First-principles data

| Compound | Case | Method | Remark | Result |
|---|---|---|---|---|
| an isolated pair of neutral Ar and Au atoms | lowest electronic state found, the interaction energy over the bare nuclei's repulsion | scalar-relativistic r2SCAN | not checked against measurements | V(r)/[Z₁Z₂e²/(4πε₀r)] at a separation of 0.3 Å 0.121; V(r)/[Z₁Z₂e²/(4πε₀r)] at a separation of 0.35 Å 0.0947; V(r)/[Z₁Z₂e²/(4πε₀r)] at a separation of 0.4 Å 0.0750; V(r)/[Z₁Z₂e²/(4πε₀r)] at a separation of 0.45 Å 0.0597; V(r)/[Z₁Z₂e²/(4πε₀r)] at a separation of 0.5 Å 0.0481; V(r)/[Z₁Z₂e²/(4πε₀r)] at a separation of 0.6 Å 0.0325 |
| ClF$_3$ adsorbed on Si(100)-(2×1) with one OH and one H per dimer, all OH on the same side of the row | coverage 0.85 per nm², reacted: split into Cl (on Si) and 3 × F (on Si), 3 Cl-F bonds opened | HSE06-D3//r2SCAN+rVV10 | not checked against measurements; other products may be lower | E$_{ads}$ for reactive adsorption from the gas phase (negative if exothermic) -10.94 eV |
| amorphous mixed oxide of indium, gallium and zinc in the atomic proportions 3:2:1 | In atom (neighbours O at 2.03, 2.07, 2.09, 2.23 and 2.27 Å; nearest metal Zn at 3.08 Å), defect-free, quenched sample 2 | DFT (r2SCAN) | not checked against measurements; a learned potential made the glass | initial-state In 1s core-level binding energy shift relative to the In average in the defect-free film -0.12 eV |
| Heusler InAg$_2$Li | r2SCAN structure | HSE06 + Boltzmann transport with a constant mean free path | the same calculation in r2SCAN missed its lab check | 295 K ordinary Hall coeff. (low field, − for electrons, + for holes) 0.648 ×10⁻¹⁰ m³/C |
| tellurantimony (Sb$_2$Te$_3$) | Mg interstitial (Mg$_{\mathrm{i}}$) | hybrid DFT (HSE06) | - | r$_{min}$(Mg–Te), charge state q = +2 2.92 Å |
| gaseous Sn(NMe2)2 | name: bis(dimethylamido)tin | B2GP-PLYP-D3(BJ)//ωB97X-D3(BJ) | not checked against measurements; spin-contaminated | vertical ionization energy 7.45 eV |
| pristine Mo(110) | reaction [C4H9S]* + GaCl3 → Cl* + [C4H9S]GaCl2* at a full inhibitor layer of butanethiol (bound by BuSH → C4H9S* + ½ H2; 5.9 per nm²), 1.54 nm² cell, gas at 10 Pa | transition-state theory on r2SCAN+rVV10 | not checked against measurements; from a constrained structure, not a true saddle; the top may be a constrained point on the way into the layer; with estimated vibrations | E$_a$(from adsorbed state, 250 °C) in the Arrhenius rate law 1.74 eV; log10(A / s⁻¹) for the reaction from the adsorbed state at 250 °C 12.1; lg(k/s⁻¹) for the reaction starting from the adsorbed state, 250 °C -4.7; lg(k$_{rev}$/s⁻¹), T = 250 °C -10.3; log10 of the reactive sticking probability at 250 °C -17.7 |
| beta-Si$_3$N$_4$ | Ag substituting for Si (Ag$_{\mathrm{Si}}$), in its lowest form at each charge | hybrid DFT (HSE06) | the supercell may bias an open shell's anisotropy; not checked against measurements | slope of defect formation energy vs. (001) biaxial tensile strain, charge state -2, Fermi level at VBM -318 meV/%; strain sensitivity of the defect formation energy under [100] uniaxial tensile stress, signed minimum over orientations (q = -2, Fermi level at VBM) -155 meV/%; max ∂E$_{form}$/∂ε for [100] uniaxial stress, tension positive, maximum taken over orientations, charge state q = -2, ε$_F$ = VBM -9 meV/% |